[PET-OMat-S+D3(BJ) (machine-learned potential)] HfSnS2Se2 [Pm, No. 6], two-dimensional crystal, 1-layer: cleavage energy = 0.34 J/m²
[DFT (PBEsol)] K4HfCS6(0 1 0) slab [Imm2, No. 44], 17.0 Å slab: surface energy = 0.24 J/m²
[optB88-vdW] wurtzite CdTe(11-20) slab, 9.2 Å slab: surface energy = 0.29 J/m²
[optB88-vdW] NbW2MoS8 [P-6m2], P substituting for S (site 1 of 4), 1 in 24 (remark: doubtful): density of states within about 0.4 eV of the Fermi level = 0.265 states/eV per atom
[PBE+D3(BJ)] 2H-SnS2, Sb incorporated on the Sn sublattice, -2.4% (0001) epitaxial strain, dopant fraction 1/9: substitution energy = 1.12 eV
[r2SCAN meta-GGA] HfSe(11-20) slab [P-6m2, No. 187], 8.7 Å slab: computed band gap = 0.00 eV
[DFT (PBE)] Hf2Ag(0 0 1) slab [I4/mmm, No. 139], 11.8 Å slab (remark: doubtful: it includes the strain energy of another functional's geometry): surface energy = 2.77 J/m²
[DFT-LDA] CoNiSi4 [P4/mmm, No. 123], neutral vacant Si site, relative to the pure elements, supercell of 24 atoms (remark: doubtful: it includes the strain energy of another functional's geometry): formation energy = 2.48 eV
[PET-MAD-S 1.6 (machine-learned potential)] SnSi2Ge3 [P3m1], neutral Ge vacancy (next to 4 Si), 24-atom cell, from the pure elements: formation energy = 2.93 eV
[DFT (PBEsol)] Ag, slab model of the (001) surface, around 10 angstroms thick, outermost silver swapped out for indium: computed band gap = 0.00 eV
[HSE06@PBE] Cs2S3(1 0 0) slab [Cmc21, No. 36], 7.6 Å slab: ionization potential = 4.79 eV
[MACE-MPA-0 (machine-learned potential)] PtPdGeSi [Pmc21, No. 26]: shear modulus (Hill average) = 49.95 GPa, Young's modulus (Hill average) = 134.3 GPa, Poisson's ratio (Hill average) = 0.344, longitudinal speed of sound in a polycrystal = 4.459 km/s, transverse speed of sound in a polycrystal = 2.173 km/s, elastic Debye temperature = 289.7 K
[DFT (PBEsol)] Cs2NaCoF6 [R-3m] (remark: doubtful: the gap is so narrow that the bands may be crossed or inverted): computed band gap = 0.05 eV
[DFT (PBEsol)] WSnS2Te2 [Imm2, No. 44]: volume = 27.6 Å³ per atom
[DFT (PBEsol)] Fe(0 0 1) slab [Fm-3m, No. 225], 3.4 Å slab (remark: doubtful): density of states within about 0.2 eV of the Fermi level = 2.515 states/eV per atom
[r2SCAN meta-GGA] LaTiAl4 [P6/mmm], (11-20) surface, 8.9 Å film: density of states within about 0.2 eV of the Fermi level = 0.580 states/eV per atom
[PBEsol+D3(BJ)] BeZn2SSe2(11-20) slab [P3m1, No. 156], 3.8 Å slab: electron affinity = 3.09 eV
[DFT (PBEsol)] NbN(1 1 0) slab [I41md, No. 109], 7.1 Å slab: electron affinity = 2.76 eV
[DFT (PBEsol)] SnSSe, Cl substituting for S in a sheet, 14.3% Cl: height between the outermost atoms = 3.192 Å, mean distance from the doped site to its 3 nearest neighbours = 2.797 Å, change in area per atom = 1.162 %
[rev-vdW-DF2] hcp Ru [P63/mmc, No. 194], neutral C interstitial, relative to the pure elements, supercell of 36 atoms (remark: doubtful: it includes the strain energy of another functional's geometry): formation energy = 2.47 eV
[DFT (PBEsol)] GaAl2N3 [P3m1, No. 156], C incorporated on the N sublattice (site 2 of 6), C doping level: 4.17% (remark: doubtful): net spin moment of the cell = 0.466 μB, largest spin moment on one atom = 0.169 μB
[PBE+D3(BJ)] Bi2Sb4Se3Te6 [C2/m, No. 12], two-dimensional crystal, 2-layer slab: mean distance to the nearest neighbour = 2.989 Å, height between the outermost atoms = 17.12 Å, mean spacing of the layers = 9.908 Å
[r2SCAN meta-GGA] Sc3InGa2N6 [C2/m] (remark: doubtful): mean electron effective mass = 0.59 electron masses
[DFT (PBEsol)] Mg5HgSSe5 [Cm, No. 8]: volume = 26.0 Å³ per atom